First-principles data

HSE06-D3(BJ)//r²SCAN+rVV10 with a CCSD(T) cluster correction gives the reaction (O)2Si(OEt)2* + H2O → (O)2Si(OH)(OEt)* + EtOH (co-reactant's ligand exchange; following O-H* + Si(OEt)4 → O-Si(OEt)3* + EtOH and then O-H* + O-Si(OEt)3* → (O)2Si(OEt)2* + EtOH; the grafted Si is bonded to two O of the surface) on amorphous SiO2 with a surface OH density of 4.1 nm⁻² (1.45 nm² supercell) (remark: r2SCAN+rVV10 missed its lab check on barriers; one patch of a glass that a learned potential made) an activation energy Ea measured from the adsorbed state of 1.45 eV, an ETS relative to the separated reactants of 0.98 eV and a reverse barrier from the adsorbed products of 1.37 eV.